{"formula": "monoclinic hafnium dioxide", "sg": "P2₁/c", "case": "carbon on the oxygen site neighboring calcium on the hafnium site, charge +2, on the O site with 3 Hf at 2.04 to 2.14 Å", "xc": "DFT (r2SCAN)", "Q_O (Bader, single atom at r = 1.6 Å from the defect centre) [e]": -1.30, "Q_O (Bader, single atom at r = 2.0 Å from the defect centre) [e]": -1.28, "Q_O (Bader, single atom at r = 2.3 Å from the defect centre) [e]": -1.36, "Q_O (Bader, single atom at r = 2.4 Å from the defect centre) [e]": -1.30, "Q_Hf (Bader, single atom at r = 2.7 Å from the defect centre) [e]": 2.60, "Q_Hf (Bader, single atom at r = 2.9 Å from the defect centre) [e]": 2.58}
{"formula": "monoclinic gallia", "case": "zirconium on the gallium site neighboring a hydrogen interstitial, charge 0, on the Ga site with 6 O at 1.94 to 2.07 Å", "xc": "DFT (r2SCAN)", "mean Bader charge per atom for 2 O atoms lying 1.8 Å from the defect center [e]": -1.29, "mean Bader charge per atom for 2 Ga atoms lying 2.3 Å from the defect center [e]": 1.89, "mean Bader charge per atom for 2 O atoms lying 2.5 Å from the defect center [e]": -1.32, "Q_O (Bader, single atom at r = 2.6 Å from the defect centre) [e]": -1.29, "Q_O (Bader, single atom at r = 2.8 Å from the defect centre) [e]": -1.30, "Q_Ga (Bader, single atom at r = 3.0 Å from the defect centre) [e]": 1.90}
{"formula": "Al₂O₃(11̄02) (α phase, clean surface)", "case": "surface O atom (bonded to H and 3 Al; donating an H bond to O; 0.1 Å above the adsorbate-free surface's top heavy atom) beside reacted acetylacetone (enol) (split into C5H7O2 (on Al) and H (on O)), coverage 0.82 per nm²", "xc": "r²SCAN on r²SCAN+rVV10 geometries", "remark": "other products may be lower", "Bader atomic charge q(O) in the electronic ground state [e]": -1.52, "net Bader charge of the core-ionized oxygen atom, core-hole charge included [e]": -0.94}